Simulation summary

1. intermetallic NbRuIr2 in P4/mmm: optB88-vdW E_f -0.52 eV per atom
2. barium calcium molybdenum oxide (Ba2CaMoO6) in I4/m: DFT-r2SCAN E_f -2.99 eV per atom
3. HfZr6In in Amm2: N12 (remark: doubtful: it includes the strain energy of another functional's geometry) E_f -0.10 eV per atom
4. BaRu2BiP in I4mm: DFT-HSE06 E_f -0.67 eV per atom